## BrInO3Sr2 (P4/nmm)
r2SCAN+rVV10 shifted to the HSE06 gap results
refractive index at 589 nm (across c): 1.93
refractive index at 589 nm (along c): 1.95

## BrKO3U (Cmcm)
r2SCAN shifted to the HSE06 gap + SOC results
refractive index at 589 nm (along a): 1.85
refractive index at 589 nm (along b): 1.88
refractive index at 589 nm (along c): 1.98

## F2IRbZn (Cmcm)
r2SCAN+rVV10 shifted to the HSE06 gap results
refractive index at 589 nm (along a): 1.64
refractive index at 589 nm (along b): 1.73
refractive index at 589 nm (along c): 1.64

## Mn3Ga2Cl8 (C2/m)
r2SCAN+U+rVV10 shifted to the HSE06 gap results
refractive index at 589 nm (along b): 1.93
refractive index at 589 nm (at 10° from c): 1.94
refractive index at 589 nm (at 28° from a): 1.97

## Na4PmTb3S8 (R-3m)
r2SCAN shifted to the HSE06 gap results
refractive index at 589 nm (across c): 2.39
refractive index at 589 nm (along c): 2.24

## C18H34MnN4O14 (P-1)
r2SCAN+rVV10 shifted to the HSE06 gap results
refractive index at 589 nm (at 18° from a): 1.48
refractive index at 589 nm (at 16° from c): 1.64
refractive index at 589 nm (at 12° from b): 1.75

## C13H18BrNO2 (P21)
r2SCAN+rVV10 shifted to the HSE06 gap results
refractive index at 589 nm (at 12° from a): 1.65
refractive index at 589 nm (along b): 1.72
refractive index at 589 nm (at 19° from c): 1.77

## Cl6H8N2Pd (P21/c)
r2SCAN+rVV10 shifted to the HSE06 gap results
refractive index at 589 nm (nearly perpendicular to the ab plane): 2.26
refractive index at 589 nm (along b): 2.30
refractive index at 589 nm (at 4° from a): 2.30

## C3H10N2O3 (P21/c)
r2SCAN+rVV10 shifted to the HSE06 gap results
refractive index at 589 nm (at 9° from a): 1.55
refractive index at 589 nm (along b): 1.60
refractive index at 589 nm (nearly perpendicular to the ab plane): 1.64

## Li6Po2Se (I4/mmm)
r2SCAN shifted to the HSE06 gap results
refractive index at 589 nm (across c): 2.38
refractive index at 589 nm (along c): 2.41

## FrK2VO4 (I-42m)
r2SCAN+U shifted to the HSE06 gap results
refractive index at 589 nm (across c): 1.79
refractive index at 589 nm (along c): 1.78

## CdVBr4 (C2/m)
r2SCAN+U+rVV10 shifted to the HSE06 gap results
refractive index at 589 nm (perpendicular to the bc plane): 2.00
refractive index at 589 nm (along b): 2.07
refractive index at 589 nm (along c): 2.09